{"compound": "AlCuPd₂", "space_group": "Fmmm, no. 69", "method": "r2SCAN meta-GGA", "a-axis length [Å]": 5.696, "unit cell dimension b [Å]": 5.702, "lattice parameter c [Å]": 6.685, "density [g/cm3]": 9.279, "average nearest-neighbor distance [Å]": 2.618, "average distance from Cu to its 12 nearest neighbors [Å]": 2.695}